Calculated properties

r2SCAN meta-GGA predicts that an O interstitial defect in Si (elemental silicon) (charge 0, C2 symmetry, atom: the defect's O, with 2 Si as neighbours) has a largest wavenumber from the one-atom partial Hessian (rest of the lattice frozen) of 1046 1/cm, an Einstein wavenumber along the intermediate principal axis (all other atoms fixed) of 142 1/cm and a lowest principal Einstein frequency of the atom with the rest of the lattice held fixed of 120 1/cm.
RPBE at r2SCAN's lattice predicts that a complex of an O substitutional on C and an O substitutional on C in 4H-carborundum (4H polytype, charge +2, C1 symmetry, atom: the defect's O with the shorter distance to its nearest Si, with 3 Si as neighbours) has a largest wavenumber from the one-atom partial Hessian (rest of the lattice frozen) of 569 1/cm.
r2SCAN meta-GGA predicts that a complex of a Zr substitutional on Si and a C substitutional on Si in α-quartz silicon(IV) oxide (P3221) (charge 0, C1 symmetry, atom: the defect's C, with 4 O as neighbours) (remark: the structure may be metastable in r2SCAN) has a largest wavenumber from the one-atom partial Hessian (rest of the lattice frozen) of 996 1/cm, an Einstein wavenumber along the intermediate principal axis (all other atoms fixed) of 959 1/cm and a lowest principal Einstein frequency of the atom with the rest of the lattice held fixed of 914 1/cm.
r2SCAN meta-GGA predicts that a complex of an Y substitutional on Hf and a C substitutional on O in m-hafnium(IV) oxide (charge +3, at a 3-fold site of O, C1 symmetry, atom: the defect's C, with 2 O, 1 Hf and 1 Y as neighbours) has a largest wavenumber from the one-atom partial Hessian (rest of the lattice frozen) of 1148 1/cm, an Einstein wavenumber along the intermediate principal axis (all other atoms fixed) of 1018 1/cm and a lowest principal Einstein frequency of the atom with the rest of the lattice held fixed of 330 1/cm.